Calculated properties

Calculations on Sn on Zn's site near the interface of amorphous Al2O3 on amorphous InGaZn4O7 (1.4 Å into the amorphous InGaZn4O7 from interface 2, at a site bonded to 4 O) with hybrid DFT (HSE06) (remark: one site in one model) yield a net spin moment (charge state +2) of 0.00 μB, a length of the Sn atom's shortest bond, to O (charge state +2) of 2.018 Å and an intrinsic atomic orbital (IAO) charge of the Sn atom (charge state +2) of 1.77 e.

Calculations on an O vacancy with added F near the interface of monoclinic HfO2(001) on amorphous SiO2 (0.6 Å deep in a-SiO2, measured from interface 1) with hybrid DFT (HSE06) (remark: one site in one model; its depth differs with its charge) yield a net spin moment (charge state -1) of 0.00 μB, a length of the F atom's shortest bond, to Si (charge state -1) of 1.620 Å and an intrinsic atomic orbital (IAO) charge of the F atom (charge state -1) of -0.57 e.

With hybrid DFT (HSE06), we obtain for a Si vacancy near the interface of nitrided SiO2 on Si0.75Ge0.25(110) strained to Si (2.7 Å from interface 1 on the Si0.75Ge0.25 side, at a site with 2 Ge and 2 Si nearest neighbours) (remark: one site in one model; the defect moves or rebonds away from this site; its rebonding leaves an atom further out short of a bond) a net spin moment (charge state 0) of 0.00 μB and a shortest distance across the vacancy, Si-Ge (charge state 0) of 2.40 Å.

Calculations on germanium in place of silicon close to where SiO2 meets the polar surfaces of the 4H polytype of SiC (within the 4H-SiC layer, 1.4 Å from its C-polar (000-1) face adjoining SiO2 at interface 2, site bonded to 4 C) with hybrid DFT (HSE06) (remark: one site in one model) yield a net spin moment (charge state 0) of 0.00 μB, a length of the Ge atom's shortest bond, to C (charge state 0) of 1.943 Å and an intrinsic atomic orbital (IAO) charge of the Ge atom (charge state 0) of 0.90 e.